DFT results

rev-vdW-DF2 on r²SCAN+rVV10 geometries run on amorphous-phase ZnSnO3, reaction Zn-O + H2O → Zn-OH + H-O of one molecule with one Zn-O bond, at the bond with the lowest transition state found (remark: barely checked against measurements; a learned potential made the glass; probably about 0.2 eV too low, to judge by coupled cluster on molecules; the search is unsure in glasses with a metal) finished: ETS − E(lowest state of the molecule beside the bond) = 0.48 eV
rev-vdW-DF2 run on reaction Rh(Cp)* + O* → Rh(cyclo[CCHCHCHCH])* + OH* on Rh(100) (remark: this method puts whole depositions too far uphill; an adsorbate's ring lies on the surface, and has nearly left its metal) finished: ΔrE for separately adsorbed species = -0.14 eV
PBEsol on r²SCAN+rVV10 geometries run on a shorted capacitor of polar (Pca21) ZrO2 (001) on Ti-ended TiN(111) and under Mo(110), 8 cation planes thick, rock-salt TiN and bcc Mo strained to fit the film, abrupt single-domain model, polarization counted from cubic fluorite, polarized toward the top interface (remark: the same calculation in HSE06 missed its lab check) finished: electron SBH at the interface on the tail side of the polarization vector = 0.73 eV, Φn (P pointing toward the interface) = 1.29 eV, p-type Schottky barrier with polarisation pointing away from the interface = 3.13 eV, hole barrier height for polarization directed toward the interface = 2.56 eV
LAK on r²SCAN geometries run on amorphous InGaO_x (In/Ga = 1/5), hydroxyl's O at interstitial H (charge +1) (remark: such values missed their lab check; a learned potential made the glass; some sites include a lasting rearrangement of the glass) finished: unsigned ¹⁷O QCC (C_Q), avg. of 32 sites = 5.98 MHz, ¹⁷O C_Q magnitude (min of 32 sites) = 3.28 MHz, greatest magnitude of C_Q = e²qQ/h for ¹⁷O among 32 sites = 7.94 MHz, ¹⁷O NQCC (C_Q) magnitude scatter (1σ, N = 32 sites) = 1.03 MHz, ¹⁷O quadrupole coupling constant magnitude C_Q averaged over the 14 sites where the ¹⁷O bonds to 2 Ga = 6.53 MHz, average magnitude of C_Q = e²qQ/h for ¹⁷O over the 5 sites with a bonding environment of 2 In and 1 Ga = 5.88 MHz